Simulation summary

crystal, symmetry, case, functional, remark, isotropic ⁶⁹Ga hyperfine coupling a [MHz], axial ⁶⁹Ga hyperfine coupling b (A∥ = a + 2b) [MHz]
alpha-GaN, -, "gallium-site ruthenium (RuGa), charge +2, spin 1/2, about Cs symmetry, nucleus: Ga with 4 N at 1.92 to 2.02 Å, 3.24 Å from the atom with the most spin, mean of 2 alike", DFT-HSE06, the isotropic part lacks core polarization, 4.53, 1.79
zinc-blende GaAs, -, "vacancy–carbon complex (VAs–CAs), charge -1, spin 1/2, about C1 symmetry, nucleus: Ga with 3 As at 2.50 to 2.61 Å and 1 Ga at 2.84 Å, 3.56 Å from the atom with the most spin", DD-PBE0 on HSE06 geometries, this charge is never the stable one; the isotropic part lacks core polarization, 263, 7.73
β-Ga2O3, C2/m, "Re on Ga's site, charge +1, spin 3/2, on the Ga site with 6 O at a mean 2.00 Å, about Cs symmetry, nucleus: Ga with 6 O at 1.91 to 2.13 Å, 3.11 Å from the atom with the most spin, mean of 2 alike", DD-PBE0 on HSE06 geometries, the isotropic part lacks core polarization, 47.1, 1.27